Calculated properties

Crystal & System & Functional & Remark & Result \\
\hline
two-Si-coordinated N dangling bond with extra H near the interface of Si$_{3}$N$_{4}$ and the polar faces of Al$_{0.25}$Ga$_{0.75}$N & 5.4 Å into the a-Si$_{3}$N$_{4}$ layer from interface 1 with the (0001) metal face of Al$_{0.25}$Ga$_{0.75}$N & DFT (r2SCAN) & one site in one model; this method missed its lab check & N–H bond length in charge state 0 1.009 Å; harmonic N-H stretch frequency at charge 0 3557 cm^-1; fundamental N-H stretch frequency (anharmonic), charge state 0 3402 cm^-1; harmonic N-D stretching-mode wavenumber in the 0 charge state 2599 cm^-1; anharmonic N-D stretch wavenumber at charge state 0 2516 cm^-1 \\
V_N–2H complex near the interface of Si$_{3}$N$_{4}$ on the polar GaN faces & in the GaN, 1.4 Å away from interface 1 with Si$_{3}$N$_{4}$, gallium face (0001) & DFT (r2SCAN) & one site in one model; the passivant doesn't stay bonded at the defect; its depth differs with its charge; this method missed its lab check & N–H bond length in charge state +3 1.027 Å; harmonic N-H stretch frequency at charge +3 3345 cm^-1; fundamental N-H stretch frequency (anharmonic), charge state +3 3181 cm^-1; harmonic N-D stretching-mode wavenumber in the +3 charge state 2444 cm^-1; anharmonic N-D stretch wavenumber at charge state +3 2356 cm^-1 \\